- molybdenum (Mo) (Im-3m), complex of an interstitial N atom and a substitutional S_Mo defect, supercell size: 108 sites: PBEsol on rescaled r2SCAN geometries (remark: not checked against measurements; the interaction reaches far, so further shells and periodic images may matter) binding energy (of the most stable configuration found, positive if they attract) 0.993 eV
- aluminum (Al) (Fm-3m), Ti_Al-H_i pair, supercell size: 108 sites: PBEsol on rescaled r2SCAN geometries (remark: not checked against measurements) binding energy (of the most stable configuration found, positive if they attract) 0.359 eV
- copper (Cu) (Fm-3m), Rh-F complex formed by replacing two Cu atoms with one Rh and one F, 108-site cell, d = 2.93 Å (sites 2.53 Å apart), no host neighbours in common: PBEsol on rescaled r2SCAN geometries (remark: the same calculation in r2SCAN missed its lab check on indium's pairs in Cu and Ag) binding energy (positive if they attract) -0.120 eV
- nickel monosilicide (NiSi) (Pnma), pair of substitutional Ga on the Si site and off-centre substitutional O on the Ni site, MnP prototype, 96 atoms in the defect-free supercell: PBEsol on rescaled r2SCAN geometries (remark: not checked against measurements; may include binding to the vacancy beside O) binding energy (of the most stable configuration found, positive if they attract) 0.183 eV
- ruthenium (Ru) (P63/mmc), pair of Si atoms, each substituting for Ru,, supercell of 96 sites, pair distance 4.69 Å, ideal sites 4.69 Å apart, 2 shared host neighbours: RPBE on rescaled r2SCAN geometries (remark: the same calculation in r2SCAN missed its lab check on indium's pairs in Cu and Ag; the interaction reaches far, so further shells and periodic images may matter) binding energy (positive if they attract) 0.045 eV
- NiAl (Pm-3m), F-O pair (F off-centre on a vacant Ni site and O off-centre on a vacant Ni site), CsCl type structure, 108-site supercell: RPBE on rescaled r2SCAN geometries (remark: not checked against measurements; may include binding to the vacancies beside the guests; the two sharing one site, which wasn't tried, may be lower; the interaction reaches far, so further shells and periodic images may matter) binding energy (of the most stable configuration found, positive if they attract) 0.989 eV